Calculated properties

r2SCAN+rVV10 run on Zr2WSe7 (C2) finished: volumetric mass density = 5.99 g cm⁻³, signed distance to the hull of all other phases (positive above) = 113 meV/atom, cohesive energy (E_coh) = 4.97 eV atom⁻¹, density of states at the Fermi level = 0.06 per eV per atom
r2SCAN+rVV10 run on TiTe3 (titanium tritelluride) (P2_1/m), without spin polarization finished: volumetric mass density = 6.56 g cm⁻³, cohesive energy (E_coh) = 3.69 eV atom⁻¹, density of states at the Fermi level = 0.338 per eV per atom
r²SCAN run on Cs14(Te3)(PO4)4 (P1) finished: volumetric mass density = 4.58 g cm⁻³, cohesive energy (E_coh) = 4.15 eV atom⁻¹
r²SCAN run on ordered Mg0.6Cd0.4O (P4/nmm) finished: volumetric mass density = 5.68 g cm⁻³, signed distance to the hull of all other phases (positive above) = 65 meV/atom, cohesive energy (E_coh) = 4.37 eV atom⁻¹, density of states at the Fermi level = 0.01 per eV per atom
r²SCAN run on HfTaBC (Cmcm) finished: volumetric mass density = 13.25 g cm⁻³, signed distance to the hull of all other phases (positive above) = 68 meV/atom, cohesive energy (E_coh) = 7.95 eV atom⁻¹, density of states at the Fermi level = 0.18 per eV per atom
r2SCAN+rVV10 run on ZnSc2TeO6 (Pnma), no spin finished: volumetric mass density = 4.91 g cm⁻³, cohesive energy (E_coh) = 5.55 eV atom⁻¹
r2SCAN+rVV10 run on MgRu2Se5 (C2/m) finished: volumetric mass density = 6.68 g cm⁻³, signed distance to the hull of all other phases (positive above) = 182 meV/atom, cohesive energy (E_coh) = 4.19 eV atom⁻¹
r²SCAN run on Cs3SrPtBi (Pmn21) finished: volumetric mass density = 5.64 g cm⁻³, signed distance to the hull of all other phases (positive above) = 121 meV/atom, cohesive energy (E_coh) = 2.48 eV atom⁻¹